DFT results

rhombohedral In3IrO6 [R-3, #148] was studied in MACE-MPA-0 (machine-learned potential), where its elastic modulus C44 equals 46.37 GPa, its VRH Poisson's ratio equals 0.349, its longitudinal wave speed cL in a polycrystal equals 4.944 km/s, its transverse sound velocity vt of the polycrystalline aggregate equals 2.379 km/s and its Debye temperature from elastic wave velocities equals 338.4 K. tetragonal RhCuAl2 [P4/mmm, #123] was studied in PET-OMat-S (machine-learned potential), where its elastic modulus C44 equals 97.98 GPa, its VRH Poisson's ratio equals 0.336, its longitudinal wave speed cL in a polycrystal equals 5.672 km/s, its transverse sound velocity vt of the polycrystalline aggregate equals 2.820 km/s and its Debye temperature from elastic wave velocities equals 396.2 K. Within MACE-MPA-0 (machine-learned potential), tetragonal SrCoMgGa2 [P4/mmm, #123] is found to have an elastic modulus C44 of 15.61 GPa, a VRH Poisson's ratio of 0.252, a longitudinal wave speed cL in a polycrystal of 4.508 km/s, a transverse sound velocity vt of the polycrystalline aggregate of 2.596 km/s and a Debye temperature from elastic wave velocities of 309.7 K. Within PET-OMat-S (machine-learned potential), tetragonal Ni4CoAl5 [P4/mmm, #123] is found to have an elastic modulus C44 of 123.2 GPa, a VRH Poisson's ratio of 0.299, a longitudinal wave speed cL in a polycrystal of 6.595 km/s, a transverse sound velocity vt of the polycrystalline aggregate of 3.529 km/s and a Debye temperature from elastic wave velocities of 513.3 K. Within MACE-MPA-0 (machine-learned potential), rhombohedral Ga4Al3NP6 [R3m, #160] is found to have an elastic modulus C44 of 38.62 GPa, a VRH Poisson's ratio of 0.307, a HV (empirical estimate) of 6.013 GPa, a longitudinal wave speed cL in a polycrystal of 6.455 km/s, a transverse sound velocity vt of the polycrystalline aggregate of 3.407 km/s and a Debye temperature from elastic wave velocities of 422.4 K. Within MACE-MPA-0 (machine-learned potential), Mn5B3 [I4/mcm] is found to have an elastic modulus C44 of 188.8 GPa, a VRH Poisson's ratio of 0.216, a longitudinal wave speed cL in a polycrystal of 8.047 km/s, a transverse sound velocity vt of the polycrystalline aggregate of 4.841 km/s and a Debye temperature from elastic wave velocities of 775.2 K. tetragonal GdSbO4 [I4_1/a, #88] was studied in r²SCAN (remark: doubtful: the cell is unstable against strain in DFT), where its elastic modulus C44 equals 38.42 GPa, its VRH Poisson's ratio equals 0.374, its longitudinal wave speed cL in a polycrystal equals 5.106 km/s, its transverse sound velocity vt of the polycrystalline aggregate equals 2.289 km/s and its Debye temperature from elastic wave velocities equals 326.9 K. Within HSE, cubic Mg2NiAg [Fm-3m, #225] is found to have an elastic modulus C44 of 51.94 GPa, a VRH Poisson's ratio of 0.328, a longitudinal wave speed cL in a polycrystal of 4.586 km/s, a transverse sound velocity vt of the polycrystalline aggregate of 2.320 km/s and a Debye temperature from elastic wave velocities of 306.6 K. trigonal In5AlP5Sb [P3m1, #156] was studied in PET-OMat-S (machine-learned potential), where its elastic modulus C44 equals 25.00 GPa, its VRH Poisson's ratio equals 0.286, its HV (empirical estimate) equals 4.158 GPa, its longitudinal wave speed cL in a polycrystal equals 4.509 km/s, its transverse sound velocity vt of the polycrystalline aggregate equals 2.469 km/s and its Debye temperature from elastic wave velocities equals 273.6 K. Within PET-MAD-S 1.6 (machine-learned potential), rhombohedral calcium fluorosilicate (CaSiF6) [R-3, #148] is found to have an elastic modulus C44 of 35.53 GPa, a VRH Poisson's ratio of 0.011, a longitudinal wave speed cL in a polycrystal of 3.754 km/s, a transverse sound velocity vt of the polycrystalline aggregate of 2.640 km/s and a Debye temperature from elastic wave velocities of 359.6 K. Within PET-MAD-S 1.6 (machine-learned potential), tetragonal TaSi5C6 [P-4m2, #115] is found to have an elastic modulus C44 of 137.2 GPa, a VRH Poisson's ratio of 0.242, a longitudinal wave speed cL in a polycrystal of 8.759 km/s, a transverse sound velocity vt of the polycrystalline aggregate of 5.113 km/s and a Debye temperature from elastic wave velocities of 760.0 K. tetragonal Na2MgSnS4 [I-42m, #121] was studied in PET-MAD-S 1.6+D3(BJ) (machine-learned potential), where its elastic modulus C44 equals 9.31 GPa, its VRH Poisson's ratio equals 0.309, its longitudinal wave speed cL in a polycrystal equals 4.236 km/s, its transverse sound velocity vt of the polycrystalline aggregate equals 2.227 km/s and its Debye temperature from elastic wave velocities equals 268.8 K.